DFT results

With B3LYP-D4/C-PCM, we obtain for the fifth transition state in the aqueous cleavage of the Si-O bond of SiF3-OAl(OH)3⁻ (a cluster model of a silicate of Al) by OH⁻ (3 further explicit waters, etchant at 1 mol/L, associative path; at this point: H transfer) (remark: continuum solvation is poor at so high a charge) a Si(central)–O(leaving) bond length of 1.798 Å and a magnitude of the imaginary vibrational frequency of 591 cm-1.